Calculated properties

Within r2SCAN, the (11-20) facet of Chevrel-phase DyMo6Se8 is found to have an adsorption energy E_ads of H at the r2SCAN level of 0.24 eV.
The (010) facet of Fe2NiRhSbAs7 (space group #1) (slab: large) was studied in r2SCAN, where its adsorption energy E_ads of H at the r2SCAN level equals -0.28 eV, its adsorption energy E_ads of O at the r2SCAN level equals 0.57 eV and its hydrogen adsorption energy minus oxygen adsorption energy with the r2SCAN meta-GGA functional equals -0.85 eV.
The (100) facet of HfGe (space group #225) was studied in r2SCAN, where its adsorption energy E_ads of H at the r2SCAN level equals 0.24 eV.
The (110) facet of Cu2Zn3Ga2 (space group #72) (slab: large) was studied in r2SCAN, where its adsorption energy E_ads of H at the r2SCAN level equals -0.04 eV, its ΔE_CO* (r2SCAN) equals -0.97 eV and its r²SCAN adsorption energy difference ΔE_H − ΔE_CO equals 0.93 eV.
The (010) facet of La3CuO (space group #63) was studied in r2SCAN, where its adsorption energy E_ads of H at the r2SCAN level equals -0.82 eV, its ΔE_CH3* (r2SCAN) equals -0.13 eV and its r²SCAN adsorption energy difference ΔE_H − ΔE_CH3 equals -0.68 eV.
Within r2SCAN, the (011) surface of AuGa (space group Pnma) (slab: large) is found to have an adsorption energy E_ads of H at the r2SCAN level of -0.10 eV, a ΔE_CO* (r2SCAN) of -0.24 eV and a r²SCAN adsorption energy difference ΔE_H − ΔE_CO of 0.14 eV.
The (10-10) facet of CuAg3Au3Ga2 (space group #189) (slab: large) was studied in r2SCAN, where its adsorption energy E_ads of H at the r2SCAN level equals 0.13 eV, its ΔE_CO* (r2SCAN) equals -0.29 eV and its r²SCAN adsorption energy difference ΔE_H − ΔE_CO equals 0.42 eV.
The (001) facet of Ni3GaB2 (space group #12) (slab: large) was studied in r2SCAN, where its adsorption energy E_ads of H at the r2SCAN level equals -0.47 eV, its ΔE_CH3* (r2SCAN) equals -0.14 eV and its r²SCAN adsorption energy difference ΔE_H − ΔE_CH3 equals -0.34 eV.
The (110) facet of NiRe2O6 (space group #136) (slab: large) was studied in r2SCAN, where its adsorption energy E_ads of H at the r2SCAN level equals -0.58 eV.
The (001) surface of LuZr2As3 (space group Fmmm) (slab: large) was studied in r2SCAN, where its adsorption energy E_ads of H at the r2SCAN level equals 0.21 eV.
TaPd24Cu2Zn10Al11 (space group #164) was studied in r2SCAN, where its adsorption energy E_ads of H at the r2SCAN level equals -0.45 eV, its adsorption energy E_ads of N at the r2SCAN level equals -0.92 eV and its hydrogen adsorption energy minus nitrogen adsorption energy with the r2SCAN meta-GGA functional equals 0.46 eV.
The (001) facet of Ni5GeTe2 (space group #139) (slab: large) was studied in r2SCAN, where its adsorption energy E_ads of H at the r2SCAN level equals -0.31 eV, its ΔE_CO* (r2SCAN) equals -0.02 eV and its r²SCAN adsorption energy difference ΔE_H − ΔE_CO equals -0.30 eV.